crystal  symmetry  system  functional  electron work function [eV]
Cu2Zn3  Fdd2  (100) surface, 8.7 Å film  DFT-PBEsol  4.7
Ni3Sn4  R-3m  (10-11) surface, 10.5 Å film  BEEF-vdW  4.6
rhombohedral Ta₃In₂Se₆  #155  (101̄1)-oriented surface, thickness t = 10.1 Å  DFT (r2SCAN)  4.1
Au₂InSn  -  (100)-oriented film, approximately 8 Å in thickness, {11-20}-oriented in the parent hexagonal frame, antimony in place of the outermost indium  DFT-PBEsol  4.6